Calculated properties

compound & space group & method & result & measured \\
\hline
monoclinic BiO2 & C2/c, No. 15 & vdW-DF-cx & density 9.43 g/cm³; energy above competing phases 14 meV/atom & - \\
orthorhombic Tl2SrSiS4 & Ama2, No. 40 & PBE & density 5.03 g/cm³; energy above competing phases 62 meV/atom; cohesive energy 3.74 eV/atom & - \\
K2PtCl6-type Rb2TiCl6 & - & PBE & density 2.66 g/cm³; energy above competing phases -59 meV/atom; cohesive energy 3.57 eV/atom & density 2.92 g/cm³ (298 K) \\
rock-salt MgS & - & r2SCAN+rVV10 & density 2.68 g/cm³; energy above competing phases -846 meV/atom; cohesive energy 4.15 eV/atom & density 2.68 g/cm³ (cubic, 298 K), cohesive energy 4 eV per atom (from formation heats) \\
tetragonal CsCrF3 & I4/mcm, No. 140 & r2SCAN+rVV10 & density 4.92 g/cm³; energy above competing phases 56 meV/atom; cohesive energy 4.36 eV/atom & - \\
monoclinic Ca2Hg2FeO5 & C2/m, No. 12 & r2SCAN+U & density 6.53 g/cm³; energy above competing phases 34 meV/atom & - \\
Hf(TeO3)F2 & P-1 & r2SCAN+rVV10 & density 5.80 g/cm³; cohesive energy 5.53 eV/atom & - \\
tetragonal ordered Na0.5Li0.5PtZn2 & P4/mmm, No. 123 & r2SCAN & density 9.73 g/cm³; cohesive energy 2.94 eV/atom; states at Fermi level 0.29 per eV per atom & - \\
CsH & I4/m & r2SCAN & density 2.84 g/cm³; energy above competing phases 61 meV/atom; cohesive energy 1.71 eV/atom & CsH (Fm-3m): cohesive energy 82 kcal/mol, or 1.78 eV per atom; CsH (cubic, Fm-3m): density 3.42 g/cm³ (298 K) \\
monoclinic Ba2Ca3Gd2Te8 & P2, No. 3 & r2SCAN+rVV10 & density 5.30 g/cm³; cohesive energy 4.46 eV/atom & - \\
monoclinic Sr2Cr3NiAs4 & C2/m, No. 12 & r2SCAN & density 5.67 g/cm³; energy above competing phases 8 meV/atom; cohesive energy 3.71 eV/atom; states at Fermi level 0.45 per eV per atom & - \\
monoclinic BaUF6 & C2, No. 5 & r2SCAN & density 6.97 g/cm³; energy above competing phases -9 meV/atom; cohesive energy 5.72 eV/atom & - \\